Calculated properties

O vacancy with 2 N in place of 2 O beside it near the interface of amorphous Al2O3 on amorphous SiO2, 1.2 Å from interface 1 on the amorphous Al2O3 side / HSE (remark: one site in one model; this method missed its lab check) / isotropic Al-27 hyperfine coupling of the atom with the most spin (charge state -3) 371.8 MHz
SiHCl3 adsorbed on Si-terminated MnP-type RhSi(011) (axes b < a < c) precovered with 12.6 Si per nm², surface cell area 1.58 nm² / rev-vdW-DF2 (remark: this method missed its lab check on clean surfaces; the search may have missed a lower arrangement of the layer) / adsorption energy (negative if bound) -0.44 eV